Q: What does r2SCAN give for Ca3N2 (No. 206)?
A: The B0 is 73 GPa.

Q: What does Boltzmann equation in PET-OMat, on a structure that the potential relaxed and DFT didn't give for Cu2CoSiO5 (No. 12) (temperature: 300, grain: 50) (remark: without scattering by spins)?
A: The directionally averaged lattice contribution to the thermal conductivity at room temperature (MLFF + BTE) is 2.55 W/(m·K), the maximum directional lattice thermal conductivity κ_lat at room temperature (BTE with MLIP force constants) is 3.79 W/(m·K), the smallest principal value of the MLIP-based BTE lattice thermal conductivity tensor at room temperature is 1.62 W/(m·K), the ratio of largest to smallest principal lattice thermal conductivity at room temperature from the phonon Boltzmann equation with a machine-learnt potential is 2.34, the κL,avg (300 K, isotopically pure, BTE, MLIP) is 2.55 W/(m·K) and the MLIP lattice thermal conductivity in the a direction at room temperature from the phonon BTE is 2.39 W/(m·K).

Q: What does r2SCAN give for SrAl(BO3)F2 (P-62c)?
A: The density is 3.99 g/cc, the formation energy with respect to competing phases is 33 meV atom⁻¹ and the cohesive energy Ec is 6.15 eV/atom.

Q: What does r²SCAN+DMFT at 600 K with a fixed double counting, paramagnetic, with an assumed rate for phonons give for MnNi2In4 (No. 123)?
A: The electrical resistivity at 600 K from dynamical mean-field theory is 113 μΩ-cm and the DMFT Seebeck coefficient at 600 K is 3.4 μV/K.

Q: What does r2SCAN give for the (20-21) ThMnCo4 surface (No. 187)?
A: The surface energy σ is 1.98 J m⁻².

Task: estimate the r2SCAN result for KAsO3 (No. 2).
Answer: total magnetic moment per atom 0.00 Bohr magnetons per atom

Q: What does Boltzmann equation in r²SCAN, with Cd's mass set to 200.6 give for Cd2SnSiP4 (No. 82) (temperature: 300, mass of: Cd, mass: 200.6)?
A: The off-diagonal share of the phonon thermal conductivity at room temperature from r2SCAN Boltzmann transport with one atomic species assigned a different mass is 0.41 %, the four-phonon contribution to the total scattering rate of heat-carrying phonons at room temperature with one element's mass modified (BTE, r2SCAN) is 14.3 %, the mean free path above which phonons carry half of the heat at room temperature (Boltzmann transport equation, r²SCAN, altered mass for one element) is 424.5 nm, the lattice thermal conductivity along the a axis at room temperature from the Boltzmann transport equation in r2SCAN with the atomic mass of one element changed is 9.54 W/(m·K), the κL along b at room temperature (r2SCAN, phonon BTE, modified mass for one element) is 9.54 W/(m·K) and the phonon thermal conductivity in the c direction at room temperature from the BTE with r2SCAN force constants and one element assigned a different mass is 8.39 W/(m·K).

Q: What does r2SCAN give for Mn3Co4Ga (No. 139)?
A: The B0 is 198 GPa.